DFT results

Within BEEF-vdW, RbKAuBi (space group P2₁/m) is found to have a bulk modulus B0 of 13 GPa. Mg2In (space group I4/mmm) was studied in DFT-PBEsol, where its bulk modulus B0 equals 42 GPa. Within PET-MAD-S 1.6 (machine-learned potential), MgHf₂Zr (space group P4mm) is found to have a bulk modulus B0 of 63 GPa. Within PET-MAD-S 1.6 (machine-learned potential), Cu2In2STe2Se (space group P1) is found to have a bulk modulus B0 of 55 GPa. Within PET-OMat-S (machine-learned potential), Mg₆HgS₆Se (space group R3m) is found to have a bulk modulus B0 of 52 GPa. Within DFT-PBEsol, W2Ir3Zn (space group P4/mmm) is found to have a bulk modulus B0 of 299 GPa. Within SevenNet-0 (machine-learned potential), SrPdP (space group P-6m2) is found to have a bulk modulus B0 of 73 GPa. RbLiTeF₆ (space group P312) was studied in PBEsol+D3, where its bulk modulus B0 equals 32 GPa. Cd₂HgZnS₄ (space group P3m1) was studied in MACE-MPA-0 (machine-learned potential), where its bulk modulus B0 equals 52 GPa. Within PET-OMAD-S (machine-learned potential), TiTaNb₂C₂ (space group P3m1) is found to have a bulk modulus B0 of 184 GPa. Within DFT-PBEsol, In5AsSb4 (space group I-4m2) is found to have a bulk modulus B0 of 45 GPa. NiLi₇ (space group Fm-3m) was studied in DFT-PBEsol, where its bulk modulus B0 equals 22 GPa. Rb₂PdSeS (space group C2/m) was studied in MACE-MPA-0 (machine-learned potential), where its bulk modulus B0 equals 27 GPa. MgPtSn (space group F-43m) was studied in DFT-PBEsol, where its bulk modulus B0 equals 102 GPa. Within MACE-MPA-0 (machine-learned potential), Ir₃Cu (space group R-3m) is found to have a bulk modulus B0 of 316 GPa. Ti₂Ni₃ (space group C2/m) was studied in DFT-PBEsol, where its bulk modulus B0 equals 182 GPa.